DFT (r2SCAN) gives GaB4As3PSb (space group P1) (+2% biaxial strain parallel to (100)) a volume of 16.2 Å³ per atom.

r2SCAN+D3(BJ) gives C10H9N3 (space group P-1) a calculated band gap of 2.73 eV.

hybrid DFT (HSE06) predicts that VIrRhCo (space group Pmmm) has a calculated band gap of 0.00 eV.

hybrid DFT (HSE06) gives Sn3HfO8 (space group C222) (on the lattice of Sn3GeO8) a mean distance to the nearest neighbour of 2.001 Å and a mean distance from the Hf site to its 6 nearest neighbours of 2.038 Å.

optB88-vdW gives MoPt3Si2 (space group P4/mmm) a calculated band gap of 0.00 eV.

r2SCAN+D3(BJ) predicts that SbAsTe3 (space group C2/m) has a density of 6.275 g/cm³, a mean distance to the nearest neighbour of 2.895 Å, a lattice constant a of 20.47 Å, a lattice constant b of 4.163 Å, a lattice constant c of 7.247 Å and a β of the conventional cell of 96.59 °.

DFT (r2SCAN) gives Ru3Co4Ga (space group P4/mmm) (remark: doubtful: it includes the strain energy of another functional's geometry) a formation energy of 0.22 eV per atom.

MACE-MPA-0 (machine-learned potential) gives Hf5Fe4Al (space group P4/mmm) a shear modulus (Hill average) of 60.93 GPa, a Young's modulus (Hill average) of 158.3 GPa, an elastic constant C11 of 239.1 GPa, an elastic constant C12 of 64.24 GPa, an elastic constant C13 of 103.5 GPa and an elastic constant C33 of 165.5 GPa.